Relaxed structures from a DFT study of C on P's site at the Ga core of the 30° Shockley partial in GaP (F-43m)

They can include metastable forms and reference structures, such as a clean host or a free molecule. Learned potentials proposed many of the starting structures, and made any amorphous part.

The defect in the dipole's cell (CGa288P287, charge -1), relaxed in r2SCAN:
576
Lattice="20.6184 -18.908 0.9328 19.5518 18.908 -0.8187 0 0 15.4207" pbc="T T T"
P 12.015 9.05 -0.344
P 16.538 5.898 -0.174
Ga 25.494 6.662 -0.166
P 18.745 9.033 -0.156
P 25.423 9.019 -0.195
Ga 14.262 9.829 -0.223
Ga 27.647 9.781 -0.246
P 14.286 12.195 -0.196
P 21.076 2.744 -0.065
Ga 16.601 3.541 -0.11
Ga 23.299 3.53 -0.086
P 23.256 5.888 -0.134
Ga 18.774 6.674 -0.143
Ga 20.977 9.81 -0.149
P 20.973 12.172 -0.117
Ga 16.53 12.973 -0.125
Ga 23.197 12.951 -0.143
P 23.214 15.314 -0.072
Ga 21.183 0.386 0.047
P 16.591 15.334 -0.041
Ga 18.834 16.133 -0.017
P 12.471 -0.444 0.142
Ga 14.626 0.397 0.054
Ga 25.827 -2.74 0.229
Ga 12.492 -2.813 0.28
P 28.166 -6.666 0.388
P 30.422 -3.44 0.389
Ga 10.316 -6.07 0.456
Ga 30.406 -5.825 0.481
P 10.346 -3.751 0.459
P 8.079 -6.77 0.582
Ga 5.867 -2.797 0.689
Ga 32.686 -2.677 0.829
P 5.908 -0.417 0.824
Ga 3.759 0.421 0.929
P 39.641 -0.407 1.061
Ga 37.435 0.399 1.12
P 32.848 -0.328 1.23
P 4.057 2.772 1.156
Ga 6.326 3.543 1.22
P 6.382 5.906 1.319
Ga 33.143 3.626 1.439
P 33.132 5.966 1.532
Ga 8.637 6.666 1.5
P 9.215 -0.604 1.617
P 10.985 2.698 1.626
P 30.927 2.953 1.65
Ga 10.894 9.867 1.559
Ga 13.214 3.533 1.733
P 13.163 5.895 1.659
Ga 15.404 6.68 1.739
P 15.388 9.043 1.718
P 28.761 9.006 1.66
Ga 24.315 9.8 1.742
P 17.725 2.747 1.841
P 24.415 2.749 1.842
Ga 26.627 3.55 1.795
P 19.893 5.888 1.793
P 26.628 5.906 1.753
Ga 22.124 6.665 1.785
P 22.087 9.026 1.774
Ga 17.627 9.821 1.769
P 17.639 12.183 1.804
P 24.3 12.162 1.766
Ga 19.872 12.967 1.822
P 28.891 -0.372 1.883
Ga 24.541 0.395 1.94
Ga 19.953 3.53 1.85
Ga 28.914 6.626 1.883
P 19.92 15.329 1.903
Ga 22.147 16.127 1.884
P 15.649 -0.401 2.034
P 22.326 -0.402 1.974
Ga 11.305 0.373 1.995
Ga 17.861 0.392 1.992
P 18.005 -16.141 2.122
Ga 20.226 -15.345 2.09
P 20.231 -3.545 2.108
Ga 15.774 -2.762 2.135
Ga 22.456 -2.758 2.11
P 20.286 -12.983 2.167
Ga 15.802 -12.189 2.243
Ga 22.517 -12.198 2.176
P 22.545 -9.834 2.203
Ga 18.071 -9.051 2.207
Ga 24.78 -9.049 2.246
P 18.06 -6.69 2.189
P 24.777 -6.686 2.22
Ga 20.283 -5.904 2.173
P 13.571 -3.566 2.225
P 26.975 -3.526 2.198
Ga 29.205 -2.687 2.239
Ga 30.923 0.691 2.247
P 15.853 -9.832 2.25
Ga 13.607 -5.93 2.268
Ga 27.013 -5.887 2.289
Ga 9.191 -2.894 2.309
P 29.278 -9.86 2.392
Ga 11.408 -9.087 2.391
P 11.403 -6.733 2.402
P 31.532 -6.66 2.443
Ga 6.965 -5.973 2.513
P 6.977 -3.616 2.562
Ga 7.215 0.388 2.631
Ga 33.784 -5.898 2.652
P 33.833 -3.534 2.736
Ga 36.101 -2.77 2.827
P 2.733 -0.41 2.862
Ga 0.534 0.403 2.918
P 36.328 -0.412 3.028
Ga 34.133 0.383 3.126
P 7.498 2.71 3.135
P 34.234 2.767 3.326
Ga 9.778 3.447 3.478
Ga 29.894 3.998 3.549
P 9.773 5.838 3.459
C 29.862 6.002 3.533
Ga 31.779 6.622 3.451
P 12.015 9.048 3.512
Ga 12.013 6.668 3.561
Ga 14.259 9.833 3.633
Ga 27.657 9.821 3.575
P 14.35 2.744 3.703
P 27.786 2.815 3.697
Ga 16.59 3.531 3.749
P 16.532 5.891 3.682
P 23.24 5.889 3.71
Ga 18.769 6.671 3.713
Ga 25.469 6.66 3.658
P 18.745 9.033 3.699
P 25.432 9.028 3.653
Ga 20.978 9.814 3.705
P 14.278 12.202 3.659
P 20.984 12.178 3.737
Ga 16.522 12.974 3.734
Ga 23.211 12.963 3.71
Ga 27.824 0.431 3.824
P 21.077 2.743 3.786
Ga 23.296 3.53 3.762
P 16.575 15.335 3.822
P 23.259 15.331 3.781
Ga 18.814 16.131 3.843
P 19.001 -0.405 3.911
P 25.626 -0.381 3.904
Ga 14.474 0.392 3.932
Ga 21.21 0.386 3.891
P 21.33 -16.138 4.011
Ga 23.567 -15.341 4.023
Ga 19.108 -2.764 4.026
P 12.23 -0.418 4.04
Ga 16.887 -15.347 4.066
P 16.944 -12.983 4.134
P 23.635 -12.98 4.107
Ga 19.164 -12.197 4.101
P 19.191 -9.833 4.129
Ga 21.419 -9.048 4.127
P 21.409 -6.686 4.109
Ga 16.936 -5.922 4.118
Ga 23.641 -5.9 4.132
P 16.894 -3.559 4.058
P 23.593 -3.539 4.06
Ga 12.439 -2.774 4.139
Ga 25.825 -2.734 4.091
Ga 25.878 -12.198 4.17
P 25.913 -9.83 4.187
Ga 14.714 -9.093 4.187
P 14.722 -6.724 4.177
P 28.171 -6.661 4.242
P 30.439 -3.434 4.237
P 12.509 -9.911 4.271
Ga 28.157 -9.039 4.292
Ga 10.261 -5.908 4.316
Ga 30.412 -5.822 4.333
P 10.221 -3.512 4.328
P 8.065 -6.728 4.427
Ga 5.939 -2.797 4.538
P 6.188 -0.426 4.634
Ga 32.725 -2.708 4.67
Ga 30.995 0.686 4.716
Ga 3.941 0.394 4.751
P 39.577 -0.407 4.932
Ga 37.374 0.401 5
P 4.088 2.759 5.001
P 33.038 -0.386 5.072
Ga 6.345 3.532 5.06
P 6.392 5.9 5.163
Ga 28.924 6.627 5.208
Ga 33.167 3.626 5.284
P 33.143 5.967 5.294
Ga 8.641 6.666 5.348
P 30.958 2.937 5.381
Ga 10.894 9.868 5.413
P 10.942 2.674 5.506
P 13.151 5.878 5.519
P 26.638 5.913 5.545
P 28.764 9.005 5.459
Ga 13.193 3.509 5.598
Ga 26.617 3.559 5.592
P 19.893 5.888 5.647
Ga 15.396 6.671 5.594
Ga 22.123 6.664 5.636
P 15.384 9.036 5.57
P 22.086 9.024 5.627
Ga 17.625 9.816 5.623
Ga 24.313 9.796 5.584
P 24.294 12.156 5.625
P 29.072 -0.32 5.728
P 17.73 2.748 5.693
P 24.408 2.751 5.694
Ga 19.956 3.53 5.703
P 17.641 12.179 5.655
Ga 19.874 12.966 5.672
P 19.926 15.329 5.747
Ga 22.154 16.132 5.725
P 15.671 -0.406 5.83
P 22.304 -0.403 5.843
Ga 17.876 0.391 5.812
Ga 24.509 0.396 5.814
Ga 20.215 -15.342 5.947
P 17.99 -16.139 5.979
P 20.281 -12.981 6.02
Ga 22.512 -12.19 6.032
P 18.059 -6.689 6.048
Ga 20.282 -5.905 6.03
P 13.574 -3.571 6.044
P 20.228 -3.546 5.968
P 26.999 -3.508 6.049
Ga 15.776 -2.766 5.973
Ga 22.452 -2.759 5.967
Ga 11.174 0.364 6.045
Ga 15.81 -12.184 6.058
P 15.855 -9.828 6.104
P 22.545 -9.828 6.058
Ga 18.073 -9.049 6.06
Ga 24.783 -9.042 6.103
P 24.784 -6.677 6.074
Ga 13.611 -5.934 6.102
Ga 27.024 -5.875 6.142
Ga 29.236 -2.656 6.084
P 29.28 -9.861 6.244
Ga 11.409 -9.089 6.178
P 11.406 -6.736 6.191
P 31.53 -6.659 6.299
Ga 6.958 -5.984 6.378
Ga 9.158 -2.892 6.377
Ga 33.781 -5.898 6.516
P 6.952 -3.632 6.458
P 33.824 -3.534 6.611
Ga 36.087 -2.761 6.694
P 2.765 -0.403 6.651
Ga 0.559 0.403 6.724
Ga 7.083 0.406 6.687
P 36.265 -0.399 6.924
Ga 34.051 0.428 7.044
P 7.46 2.738 7.013
P 9.156 -0.598 7.064
P 34.228 2.789 7.191
Ga 9.755 3.467 7.348
P 9.765 5.85 7.318
P 29.861 5.96 7.311
Ga 32.078 6.708 7.27
Ga 29.904 3.61 7.369
Ga 12.01 6.671 7.418
P 12.015 9.049 7.367
Ga 27.649 9.779 7.397
P 27.715 2.783 7.533
P 16.538 5.898 7.537
Ga 25.494 6.66 7.477
P 25.425 9.018 7.501
Ga 14.262 9.829 7.487
P 14.286 12.195 7.511
Ga 27.881 0.435 7.616
P 14.373 2.743 7.556
P 21.076 2.744 7.643
Ga 16.6 3.541 7.6
Ga 23.297 3.532 7.614
P 23.256 5.889 7.555
Ga 18.773 6.674 7.568
P 18.745 9.033 7.555
Ga 20.976 9.811 7.559
P 20.973 12.172 7.594
Ga 16.53 12.972 7.585
Ga 23.196 12.951 7.565
P 23.214 15.314 7.639
P 25.667 -0.388 7.729
P 16.592 15.333 7.668
Ga 18.834 16.133 7.694
P 18.966 -0.399 7.773
Ga 14.626 0.396 7.763
Ga 21.183 0.386 7.754
P 21.337 -16.138 7.856
Ga 16.891 -15.342 7.926
Ga 23.575 -15.344 7.866
P 16.883 -3.544 7.915
P 23.596 -3.541 7.912
Ga 19.1 -2.757 7.882
Ga 25.828 -2.739 7.938
P 12.471 -0.444 7.852
P 16.931 -12.979 7.976
P 23.638 -12.982 7.952
Ga 19.157 -12.197 7.952
Ga 25.883 -12.208 8.018
P 19.192 -9.834 7.982
P 25.913 -9.838 8.04
Ga 14.734 -9.056 8.04
Ga 21.42 -9.049 7.982
P 14.719 -6.693 8.034
P 21.412 -6.687 7.963
Ga 16.936 -5.906 7.974
Ga 23.643 -5.901 7.986
Ga 12.492 -2.813 7.988
P 12.519 -9.833 8.116
Ga 28.156 -9.045 8.146
P 28.167 -6.666 8.097
P 30.426 -3.442 8.097
Ga 10.317 -6.07 8.159
Ga 30.407 -5.828 8.19
P 10.346 -3.751 8.168
P 8.079 -6.773 8.268
Ga 5.866 -2.797 8.4
Ga 32.694 -2.694 8.537
P 5.908 -0.417 8.536
Ga 3.759 0.421 8.64
P 39.642 -0.406 8.771
Ga 37.436 0.398 8.827
P 32.868 -0.351 8.939
P 4.056 2.772 8.866
Ga 6.326 3.542 8.931
P 6.38 5.906 9.03
Ga 33.159 3.604 9.152
P 33.191 5.953 9.188
Ga 8.635 6.665 9.211
P 9.215 -0.606 9.328
P 10.985 2.698 9.336
P 30.948 2.889 9.313
Ga 28.775 6.717 9.281
P 28.749 9.065 9.334
Ga 10.893 9.865 9.269
Ga 13.214 3.532 9.444
P 13.164 5.895 9.37
P 26.572 5.899 9.425
P 15.388 9.043 9.428
Ga 24.317 9.798 9.439
P 24.411 2.748 9.548
Ga 26.626 3.538 9.479
P 19.9 5.889 9.5
Ga 15.406 6.68 9.451
Ga 22.134 6.666 9.485
P 22.091 9.025 9.481
Ga 17.628 9.82 9.48
P 17.639 12.183 9.515
P 24.302 12.159 9.473
Ga 19.873 12.966 9.533
P 28.885 -0.388 9.591
Ga 24.537 0.391 9.646
P 17.727 2.749 9.551
Ga 19.955 3.531 9.559
P 19.92 15.329 9.614
Ga 22.148 16.126 9.596
P 15.65 -0.399 9.744
P 22.323 -0.402 9.683
Ga 11.305 0.373 9.706
Ga 17.862 0.393 9.701
P 18.005 -16.141 9.829
Ga 20.226 -15.344 9.799
P 20.232 -3.544 9.817
Ga 15.776 -2.759 9.844
Ga 22.456 -2.759 9.819
P 20.281 -12.983 9.87
Ga 15.851 -12.186 9.931
Ga 22.514 -12.198 9.884
P 22.543 -9.835 9.912
Ga 18.079 -9.047 9.914
P 18.063 -6.687 9.898
P 24.775 -6.689 9.929
Ga 20.286 -5.903 9.882
P 13.572 -3.563 9.934
P 26.972 -3.534 9.907
Ga 29.205 -2.702 9.947
P 15.861 -9.828 9.956
Ga 24.779 -9.052 9.956
Ga 13.61 -5.925 9.974
Ga 27.012 -5.894 9.998
Ga 9.192 -2.897 10.019
Ga 30.938 0.634 9.951
P 29.277 -9.862 10.102
Ga 11.422 -9.085 10.076
P 11.405 -6.731 10.109
P 31.532 -6.663 10.153
Ga 6.97 -5.984 10.212
P 6.979 -3.625 10.269
Ga 7.215 0.387 10.343
Ga 33.786 -5.906 10.363
P 33.838 -3.545 10.447
Ga 36.104 -2.774 10.538
P 2.732 -0.411 10.573
Ga 0.533 0.403 10.629
P 36.337 -0.416 10.739
Ga 34.143 0.367 10.836
P 7.498 2.708 10.846
P 34.245 2.755 11.037
Ga 32.09 6.715 11.139
Ga 9.778 3.446 11.189
P 9.773 5.837 11.17
P 29.852 6.021 11.247
P 12.015 9.047 11.224
Ga 29.891 3.699 11.257
Ga 12.013 6.667 11.272
Ga 14.259 9.832 11.345
Ga 27.644 9.818 11.285
P 14.352 2.744 11.414
P 27.729 2.758 11.406
P 16.538 5.892 11.393
P 23.243 5.889 11.419
Ga 18.778 6.671 11.424
Ga 25.466 6.674 11.364
P 18.749 9.032 11.409
P 25.425 9.032 11.362
Ga 20.982 9.812 11.415
P 14.278 12.2 11.373
P 20.987 12.176 11.447
Ga 16.523 12.973 11.445
Ga 23.215 12.959 11.42
Ga 27.803 0.378 11.536
P 21.08 2.745 11.497
Ga 16.592 3.531 11.46
Ga 23.299 3.53 11.472
P 16.575 15.334 11.535
P 23.261 15.327 11.491
P 19.003 -0.401 11.621
P 25.605 -0.403 11.613
Ga 14.475 0.393 11.643
Ga 21.212 0.389 11.601
Ga 18.814 16.13 11.554
P 21.328 -16.137 11.722
Ga 23.566 -15.342 11.734
Ga 19.113 -2.759 11.737
Ga 16.898 -15.348 11.776
P 16.953 -12.984 11.845
P 23.631 -12.98 11.817
Ga 19.172 -12.197 11.812
P 19.192 -9.834 11.839
Ga 21.419 -9.05 11.837
P 21.407 -6.689 11.819
Ga 16.949 -5.908 11.828
Ga 23.639 -5.907 11.843
P 16.9 -3.549 11.768
P 23.586 -3.549 11.77
Ga 12.439 -2.774 11.849
Ga 25.816 -2.752 11.802
P 12.231 -0.418 11.75
Ga 25.875 -12.199 11.88
P 25.911 -9.832 11.898
Ga 14.753 -9.056 11.897
P 14.736 -6.699 11.887
P 30.44 -3.441 11.948
P 12.543 -9.848 11.979
Ga 28.156 -9.042 12.003
P 28.169 -6.665 11.952
Ga 10.264 -5.911 12.026
Ga 30.412 -5.827 12.043
P 10.222 -3.515 12.038
P 8.067 -6.732 12.136
Ga 5.943 -2.806 12.248
P 6.189 -0.432 12.344
Ga 32.73 -2.726 12.38
Ga 31.008 0.632 12.433
Ga 3.942 0.392 12.462
P 39.578 -0.408 12.643
Ga 37.376 0.401 12.714
P 4.088 2.757 12.711
P 33.059 -0.408 12.785
Ga 6.344 3.531 12.771
P 6.39 5.899 12.873
Ga 33.181 3.611 12.989
P 30.985 2.874 13.141
P 33.199 5.957 13.05
Ga 8.64 6.666 13.058
Ga 10.893 9.868 13.124
P 10.943 2.674 13.216
P 13.152 5.878 13.229
Ga 28.771 6.725 13.237
P 28.746 9.071 13.208
Ga 13.194 3.509 13.309
Ga 26.617 3.541 13.329
P 26.567 5.902 13.293
Ga 15.398 6.671 13.304
P 15.385 9.036 13.281
P 22.089 9.023 13.34
Ga 17.627 9.816 13.333
Ga 24.315 9.795 13.306
P 24.296 12.153 13.338
P 29.064 -0.337 13.439
P 17.733 2.749 13.403
P 24.404 2.747 13.407
Ga 19.959 3.53 13.415
P 19.903 5.889 13.36
Ga 22.136 6.664 13.355
P 17.642 12.178 13.366
Ga 19.875 12.965 13.382
Ga 22.154 16.13 13.434
P 15.672 -0.404 13.541
Ga 17.877 0.393 13.523
Ga 24.505 0.39 13.528
P 19.926 15.328 13.458
P 22.301 -0.405 13.554
P 17.992 -16.139 13.693
Ga 20.216 -15.342 13.659
P 20.277 -12.981 13.737
Ga 22.51 -12.191 13.745
Ga 20.284 -5.905 13.742
P 20.228 -3.545 13.679
Ga 15.778 -2.764 13.684
Ga 22.451 -2.761 13.679
Ga 15.856 -12.183 13.791
P 15.862 -9.826 13.819
P 22.543 -9.829 13.77
Ga 18.08 -9.046 13.774
Ga 24.781 -9.045 13.814
P 18.061 -6.686 13.76
P 24.782 -6.681 13.785
Ga 13.614 -5.929 13.816
P 13.575 -3.568 13.756
P 26.993 -3.516 13.76
Ga 29.232 -2.67 13.796
Ga 11.175 0.364 13.756
Ga 11.422 -9.089 13.913
P 11.407 -6.736 13.904
Ga 27.021 -5.881 13.853
P 29.279 -9.862 13.955
P 31.529 -6.66 14.011
Ga 6.963 -5.995 14.097
Ga 9.159 -2.894 14.088
Ga 33.78 -5.899 14.23
P 6.955 -3.641 14.17
P 33.822 -3.536 14.329
Ga 36.085 -2.761 14.406
P 2.765 -0.404 14.362
Ga 0.559 0.403 14.436
Ga 7.083 0.405 14.396
P 36.264 -0.399 14.637
P 7.46 2.737 14.722
P 9.156 -0.599 14.773
Ga 34.052 0.43 14.763
P 34.228 2.791 14.908
P 9.765 5.85 15.027
Ga 32.077 6.707 15.008
Ga 9.755 3.467 15.058
Ga 29.904 3.613 15.105
Ga 12.01 6.671 15.127
P 29.862 5.963 15.166
Ga 27.881 0.434 15.331
P 14.374 2.743 15.267
P 27.716 2.782 15.26
P 25.667 -0.389 15.441
P 18.966 -0.399 15.485
P 21.337 -16.139 15.568
Ga 16.891 -15.341 15.641
Ga 23.576 -15.345 15.576
P 16.883 -3.545 15.626
P 23.595 -3.541 15.623
Ga 19.1 -2.757 15.594
P 16.932 -12.979 15.719
P 23.638 -12.983 15.664
Ga 19.158 -12.197 15.676
Ga 25.883 -12.208 15.729
P 19.192 -9.834 15.698
Ga 21.419 -9.049 15.695
P 14.719 -6.694 15.746
P 21.411 -6.688 15.675
Ga 16.936 -5.907 15.686
Ga 23.643 -5.901 15.697
P 12.519 -9.834 15.843
P 25.913 -9.838 15.751
Ga 14.734 -9.056 15.756
Ga 28.156 -9.045 15.857
